hybrid DFT (HSE06) predicts that CuP2Si [I-42d] (remark: doubtful: it includes the strain energy of another functional's geometry) has a ΔH_f of -0.1 eV/atom.
GW (G0W0@r²SCAN) gives AuCoO2 [R-3m] a calculated largest energy gap near the Fermi level of 1.084 eV and a calculated electronic gap between occupied and empty levels of 1.084 eV.
DFT (PBEsol) predicts that the (10-10) surface of Ga6SbAs5 [P31m] (6.1 Å film) has a VBM depth below vacuum of 5.2 eV.
hybrid DFT (HSE06) gives the Si_Sb defect (next to 4 Ga) in AlAs4Ga5Sb2 [P3m1] (on 1 of 8 sublattice sites) a calculated largest energy gap near the Fermi level of 0.429 eV and a calculated electronic gap between occupied and empty levels of 0.000 eV.
PBEsol+DMFT predicts that Te substituting for Ni in NiO [R-3m] (1 in 14) has a largest lasting magnetic moment of any d shell in the paramagnetic regime of 1.877 μB and a largest instantaneous d-shell moment m_inst of 1.910 μB.
DFT (r2SCAN) predicts that the neutral Ti_Ta defect in Co4Pt2TaTi [Pmm2] (32-atom supercell) (remark: doubtful) has an average DOS within approximately ±0.4 eV of the Fermi level of 0.501 states/eV per atom, a DOS spin polarization near E_F of -75.16 %, a net μ_spin per cell of 11.98 μB and a max. atomic spin moment m_s of 1.460 μB.
DFT (PBEsol) predicts that the Co2Sc3Zn (101) surface [P4/mmm] (5.9 Å slab) has a magnetization M of 0.1 μB/atom.
rVV10 gives the neutral V_S defect (site 1 of 5) in MoS5Te3W3 [P3m1] (36-atom host supercell, chemical potentials taken from the elemental phases) a formation energy E_f of 3.5 eV.
PET-OMAD-S (machine-learned potential) gives the In3Rh2Sc3 (10-10) surface [P-62m] (6.4 Å slab) a surface energy σ of 1.6 J m-2.
hybrid DFT (HSE06) predicts that a neutral Ag-on-Sc antisite in Mg2Sc2Ag3Zn [P-4m2] (32-atom cell, from the pure elements) (remark: doubtful: it includes the strain energy of another functional's geometry) has a formation energy E_f of 1.0 eV.
hybrid DFT (HSE06) gives the CSScY (11-20) surface [R3m] (3.6 Å slab) a calculated band-gap energy of 2.1 eV.
DFT (r2SCAN) gives the NiPd2Sc4Zn (11-20) surface [R-3m] (9.2 Å slab) an average nearest-neighbour interatomic distance of 2.663 Å, a separation of the film's two opposite outermost atomic planes of 7.149 Å and a shortest interatomic contact of 2.568 Å.